* ruthenium tin telluride (RuSn<sub>4</sub>Te<sub>2</sub>) (space group P-3m1): GGA-PBEsol shear modulus 15 GPa, Young's modulus 42 GPa
* α-Fe<sub>6</sub>Ga<sub>5</sub>, (31-1) slab: r²SCAN surface energy 1.74 J/m2
* Ba2 Cs1 F13 Li1 N3 Th4 (space group Cmmm): r2SCAN+rVV10 density 7.26 g/cm³, energy above competing phases 6 meV/atom, cohesive energy 6.15 eV/atom
* silver copper aluminum oxide (AgCuAl<sub>2</sub>O<sub>4</sub>) (space group R-3m): HSE computed band gap 2.40 eV